Simulation summary

[GGA-PBEsol] Cd3MgSe3Te [Amm2, No. 38], on the lattice of MgZn3Se3Te: mean distance to the nearest neighbour = 2.519 Å, mean distance from the Cd site to its 4 nearest neighbours = 2.580 Å
[HSE] Ag2F5OP [Imm2, No. 44], on the lattice of Ag2AsOF5: mean distance to the nearest neighbour = 1.761 Å, mean distance from the P site to its 6 nearest neighbours = 1.646 Å
[r²SCAN] AlB2-type zirconium diboride, -3% uniaxial strain along [1-100], other dimensions held: mean distance to the nearest neighbour = 2.018 Å, shortest distance from B to its first shell of neighbours = 1.771 Å, longest distance from B to its first shell of neighbours = 1.816 Å
[HSE] Ba4Bi3LiO12 [Im-3m, No. 229], on the lattice of LiBa4Ta3O12: mean distance to the nearest neighbour = 2.194 Å, mean distance from the Bi site to its 6 nearest neighbours = 2.029 Å
[r²SCAN+D3(BJ)] MoS2Se2Ta [P-6m2, No. 187], +1.6% biaxial strain in the (0001) plane, other dimensions held: mean distance to the nearest neighbour = 2.508 Å, shortest distance from Ta to its first shell of neighbours = 2.478 Å, longest distance from Ta to its first shell of neighbours = 2.478 Å
[r²SCAN+rVV10] Br6CdPb2 [P-31m, No. 162], -1.5% uniaxial strain along [11-20], other dimensions held: mean distance to the nearest neighbour = 2.851 Å, shortest distance from Br to its first shell of neighbours = 2.797 Å, longest distance from Br to its first shell of neighbours = 3.032 Å
[r²SCAN] inverse perovskite Ba3GeO [Pnma, No. 62], +3.6% shear strain between [001] and [100]: mean distance to the nearest neighbour = 2.849 Å, shortest distance from O to its first shell of neighbours = 2.700 Å, longest distance from O to its first shell of neighbours = 2.790 Å
[GGA-PBEsol] Co3Ni4 [R3, No. 146], +3% shear strain between [1-100] and [0001]: mean distance to the nearest neighbour = 2.409 Å, shortest distance from Ni to its first shell of neighbours = 2.404 Å, longest distance from Ni to its first shell of neighbours = 2.485 Å
[r²SCAN] Y2C electride [R-3m], +3.6% shear strain between [0001] and [11-20]: mean distance to the nearest neighbour = 2.482 Å, shortest distance from Y to its first shell of neighbours = 2.482 Å, longest distance from Y to its first shell of neighbours = 2.492 Å
[r²SCAN] Ti2Mo3 [R-3m], on the lattice of V2Mo3: mean distance to the nearest neighbour = 2.618 Å, mean distance from the Ti site to its 14 nearest neighbours = 2.844 Å
[HSE] Br2Ca3ClP [P4/mmm, No. 123], on the lattice of Ca3AsClBr2: mean distance to the nearest neighbour = 2.925 Å, mean distance from the P site to its 6 nearest neighbours = 2.944 Å
[r²SCAN] CdHgSe5Zn3 [Imm2, No. 44], +3% biaxial strain in the (001) plane, other dimensions held: mean distance to the nearest neighbour = 2.555 Å, shortest distance from Cd to its first shell of neighbours = 2.685 Å, longest distance from Cd to its first shell of neighbours = 2.685 Å
[GGA-PBEsol] Hg6SSe2Te3 [Pmm2, No. 25], on the lattice of Cd6SSe2Te3: mean distance to the nearest neighbour = 2.656 Å, mean distance from the Hg site to its 4 nearest neighbours = 2.706 Å
[r²SCAN+rVV10] SeTeW, two-dimensional crystal: mean distance to the nearest neighbour = 2.610 Å, height between the outermost atoms = 10.96 Å, lattice constant a = 3.394 Å, mean distance from the W site to its 6 nearest neighbours = 2.645 Å
[GGA-PBEsol] Co4NbRh [F-43m, No. 216], spins tetrahedral: mean distance to the nearest neighbour = 2.456 Å
[r²SCAN] Ta2Nb3Ti2 [R-3m], on the lattice of Ta2W3Ti2: mean distance to the nearest neighbour = 2.719 Å, mean distance from the Nb site to its 8 nearest neighbours = 2.780 Å
[r²SCAN] AgPt6Sc [P4/mmm, No. 123], +1.6% biaxial strain in the (001) plane, other dimensions held: mean distance to the nearest neighbour = 2.829 Å, shortest distance from Sc to its first shell of neighbours = 2.822 Å, longest distance from Sc to its first shell of neighbours = 2.848 Å
[r²SCAN] C4PbSi4Sn [Cm, No. 8], on the lattice of GeSi4C4Sn: mean distance to the nearest neighbour = 1.972 Å, mean distance from the Pb site to its 4 nearest neighbours = 2.513 Å
[HSE] Lu2O7TaY [Cmcm, No. 63], +2.25% biaxial strain in the (001) plane, other dimensions held: mean distance to the nearest neighbour = 2.097 Å, shortest distance from Y to its first shell of neighbours = 2.310 Å, longest distance from Y to its first shell of neighbours = 2.669 Å
[GGA-PBEsol] spinel Cr2CuSe4, -2.25% uniaxial strain along [111], other dimensions held: mean distance to the nearest neighbour = 2.362 Å, shortest distance from Cr to its first shell of neighbours = 2.466 Å, longest distance from Cr to its first shell of neighbours = 2.470 Å
[GGA-PBEsol] Cd2Cu4Ge2SSeTe6 [Cm, No. 8], +3% biaxial strain in the (001) plane, other dimensions held: mean distance to the nearest neighbour = 2.501 Å, shortest distance from Se to its first shell of neighbours = 2.450 Å, longest distance from Se to its first shell of neighbours = 2.696 Å
[r²SCAN+rVV10] MnRe2O8 (manganese(II) perrhenate) [P-3m1, No. 164], +1.5% biaxial strain in the (0001) plane, other dimensions held (remark: not the ground state): mean distance to the nearest neighbour = 1.761 Å, shortest distance from Mn to its first shell of neighbours = 2.118 Å, longest distance from Mn to its first shell of neighbours = 2.118 Å
[GGA-PBEsol] FeGa5Os4 [P4/mmm, No. 123], +1.6% biaxial strain in the (110) plane, other dimensions held: mean distance to the nearest neighbour = 2.592 Å, shortest distance from Fe to its first shell of neighbours = 2.546 Å, longest distance from Fe to its first shell of neighbours = 2.574 Å
[GGA-PBEsol] Fe3Mn2Pt3 [R-3m, No. 166], on the lattice of Mn2Fe3Co3: mean distance to the nearest neighbour = 2.332 Å, mean distance from the Pt site to its 12 nearest neighbours = 2.467 Å
[r²SCAN] Cd2O8Pb3 [C2/m, No. 12], on the lattice of Cd2Sn3O8: mean distance to the nearest neighbour = 2.134 Å, mean distance from the Pb site to its 6 nearest neighbours = 2.150 Å
[r²SCAN] AuGa2LaPt4 [R-3m, No. 166], on the lattice of LaPt4CuGa2: mean distance to the nearest neighbour = 2.636 Å, mean distance from the Au site to its 8 nearest neighbours = 2.721 Å
[HSE] ScGeBiTe4, sheet, +1.5% biaxial strain in its plane: mean distance to the nearest neighbour = 2.967 Å, height between the outermost atoms = 10.47 Å, shortest distance from Te to its first shell of neighbours = 2.862 Å, longest distance from Te to its first shell of neighbours = 3.264 Å
[r²SCAN] Ag2CdGaLa4 [R-3m, No. 166], on the lattice of La4Ag2InGa: mean distance to the nearest neighbour = 3.252 Å, mean distance from the Cd site to its 14 nearest neighbours = 3.545 Å
[r²SCAN] Co6HfSi6Zr2 [C2/m, No. 12], +3.6% shear strain between [010] and [001]: mean distance to the nearest neighbour = 2.341 Å, shortest distance from Si to its first shell of neighbours = 2.215 Å, longest distance from Si to its first shell of neighbours = 2.352 Å
[r²SCAN] Co2Mg3Y4 [P2/m, No. 10], +1.5% uniaxial strain along [100], other dimensions held: mean distance to the nearest neighbour = 2.776 Å, shortest distance from Y to its first shell of neighbours = 2.683 Å, longest distance from Y to its first shell of neighbours = 2.899 Å
[r²SCAN] Cs2I6Nb [Fm-3m, No. 225], +2.4% biaxial strain in the (110) plane, other dimensions held: mean distance to the nearest neighbour = 3.106 Å, shortest distance from Cs to its first shell of neighbours = 4.125 Å, longest distance from Cs to its first shell of neighbours = 4.222 Å
[r²SCAN] Bi5Cu4Y2 [I4/mmm, No. 139], on the lattice of Y2Cu4Sb5: mean distance to the nearest neighbour = 2.806 Å, mean distance from the Bi site to its first shell of neighbours = 2.915 Å